Calculated properties

[vdW-DF-cx+U] Cs2NaFeClF5 in No. 107: largest spin moment on one atom = 4.352 μB
[DFT-PBEsol] Pb5Sn2S7 in No. 71: formation energy = -0.52 eV per atom
[DFT-PBEsol] LaAu5 in No. 216: lowest optical phonon at the zone centre (negative if imaginary) = 34.73 cm⁻¹
[r2SCAN+rVV10] GaBr2 in No. 12, external pressure of 3 GPa: volume = 27.6 Å³ per atom
[DFT-r2SCAN] BaCuCrAs2 in No. 119, up-up-down spin configuration (remark: doubtful): energy relative to the parallel start = 300.2 meV per Cr atom
[rev-vdW-DF2] SbOBr in P4/nmm: electron effective mass = 0.39 electron masses
[PET-MAD-S 1.6+D3(BJ) (machine-learned potential)] C5P4 in No. 161: lowest optical phonon at the zone centre (negative if imaginary) = 34.38 cm⁻¹
[DFT-HSE06] YLuZn2P2O2 in P2/m: calculated band gap = 1.86 eV